Calculated properties

Crystal & Space group & Method & ΔE$_{f}$ [eV/atom] & experiment \\
\hline
Nb$_{2}$S$_{11}$Tl$_{4}$ & P$\bar{1}$, #2 & r2SCAN meta-GGA & -0.67 & - \\
3R-Cl$_{2}$Zr & - & BEEF-vdW & -1.76 & Cl2Zr (phase not stated): formation enthalpy -120 kcal/mol (single crystal, 298.15 K) \\